Computed values

r²SCAN+rVV10 predicts that a shorted FeCAP made of (001)-oriented Pca21 Hf0.5Zr0.5O2 and Mo(110) electrodes (8 cation planes thick, ordered alloy, bcc Mo strained to fit the film, abrupt single-domain model, polarization counted from cubic fluorite, with Ti in place of all the outermost cations at its top interface, polarized away from the top interface, planes counted from the interface that the polarization points away from) (remark: not checked against measurements) has an out-of-plane polar cation-anion offset in cation plane 2 of 0.28 Å, an out-of-plane polar cation-anion offset in cation plane 3 of 0.30 Å, an out-of-plane polar cation-anion offset in cation plane 4 of 0.30 Å, an out-of-plane polar cation-anion offset in cation plane 5 of 0.30 Å, an out-of-plane polar cation-anion offset in cation plane 6 of 0.31 Å and an out-of-plane polar cation-anion offset in cation plane 7 of 0.30 Å.
r²SCAN+rVV10 predicts that an MFM capacitor at 0 V (ferroelectric: Pca21 Hf0.5Zr0.5O2 (001), both electrodes: Si-terminated CoSi2 (001)) (4 cation planes thick, ordered alloy, fluorite-type CoSi2 strained to fit the film, abrupt single-domain model, polarization counted from cubic fluorite, planes counted from the interface that the polarization points away from) (remark: not checked against measurements; the electrode is strained by up to 5.1%) has an out-of-plane polar cation-anion offset in cation plane 2 of 0.29 Å and an out-of-plane polar cation-anion offset in cation plane 3 of 0.28 Å.
r²SCAN+rVV10 predicts that a shorted metal-ferroelectric-metal structure of Pca2_1 Hf0.5Zr0.5O2(001) with O-terminated RuO2(100) as top and bottom electrodes (8 cation planes thick, ordered alloy, rutile RuO2 strained to fit the film, abrupt single-domain model, polarization counted from cubic fluorite, polarized from bottom to top, with one O vacancy in the outermost layer at the bottom interface, one per 79 Å², neutral cell, planes counted from the interface that the polarization points away from) (remark: not checked against measurements; the film became distorted at an interface) has an out-of-plane polar cation-anion offset in cation plane 2 of 0.13 Å, an out-of-plane polar cation-anion offset in cation plane 3 of 0.21 Å, an out-of-plane polar cation-anion offset in cation plane 4 of 0.21 Å, an out-of-plane polar cation-anion offset in cation plane 5 of 0.21 Å, an out-of-plane polar cation-anion offset in cation plane 6 of 0.21 Å and an out-of-plane polar cation-anion offset in cation plane 7 of 0.20 Å.
r²SCAN+rVV10 gives a shorted capacitor of polar (Pca21) Hf0.5Zr0.5O2 (111) between Ru(0001) electrodes (6 cation planes thick, ordered alloy, hcp Ru strained to fit the film, abrupt single-domain model, polarization counted from cubic fluorite, with 1/2 O removed and 1/2 N added for each outermost cation at its top interface, polarized away from the top interface, planes counted from the interface that the polarization points away from) (remark: not checked against measurements) an out-of-plane polar cation-anion offset in cation plane 2 of 0.18 Å, an out-of-plane polar cation-anion offset in cation plane 3 of 0.19 Å, an out-of-plane polar cation-anion offset in cation plane 4 of 0.19 Å, an out-of-plane polar cation-anion offset in cation plane 5 of 0.19 Å and an out-of-plane polar cation-anion offset in cation plane 6 of 0.24 Å.
r²SCAN+rVV10 gives a shorted metal-ferroelectric-metal structure of Pca2_1 Hf0.5Zr0.5O2(001) with Ti-terminated TiN(111) as top and bottom electrodes (8 cation planes thick, ordered alloy, at +2% biaxial strain, rock-salt TiN strained to fit the film, abrupt single-domain model, polarization counted from cubic fluorite, planes counted from the interface that the polarization points away from) (remark: not checked against measurements) an out-of-plane polar cation-anion offset in cation plane 2 of 0.23 Å, an out-of-plane polar cation-anion offset in cation plane 3 of 0.24 Å, an out-of-plane polar cation-anion offset in cation plane 4 of 0.24 Å, an out-of-plane polar cation-anion offset in cation plane 5 of 0.24 Å, an out-of-plane polar cation-anion offset in cation plane 6 of 0.23 Å and an out-of-plane polar cation-anion offset in cation plane 7 of 0.22 Å.
r²SCAN+rVV10 predicts that a shorted FeCAP made of (001)-oriented Pca21 Hf0.5Zr0.5O2 and Ta(110) electrodes (8 cation planes thick, ordered alloy, bcc Ta strained to fit the film, abrupt single-domain model, polarization counted from cubic fluorite, planes counted from the interface that the polarization points away from) (remark: not checked against measurements) has an out-of-plane polar cation-anion offset in cation plane 2 of 0.30 Å, an out-of-plane polar cation-anion offset in cation plane 3 of 0.31 Å, an out-of-plane polar cation-anion offset in cation plane 4 of 0.31 Å, an out-of-plane polar cation-anion offset in cation plane 5 of 0.31 Å, an out-of-plane polar cation-anion offset in cation plane 6 of 0.32 Å and an out-of-plane polar cation-anion offset in cation plane 7 of 0.32 Å.